First-principles data

r2SCAN on HSE06 geometries predicts that the gold interstitial in gallium nitride (charge +2, spin 1/2, about Cs symmetry, nucleus: Ga with 4 N at 1.89 to 1.93 Å, 1.89 Å from the atom with the most spin, mean of 2 alike) has a quadrupole coupling eQVzz/h of ⁶⁹Ga of 20.6 MHz and a net spin on the atom (in its Voronoi cell) of -0.005 electrons.
r2SCAN on HSE06 geometries gives technetium substituting for gallium in beta-gallium oxide (charge +1, spin 3/2, on the Ga site with 6 O at a mean 2.00 Å, about Cs symmetry, nucleus: Ga with 4 O at 1.82 to 1.86 Å, 3.38 Å from the atom with the most spin, mean of 2 alike, the higher in isotropic coupling's size of 2 such) a quadrupole coupling eQVzz/h of ⁶⁹Ga of 16.7 MHz and a net spin on the atom (in its Voronoi cell) of 0.007 electrons.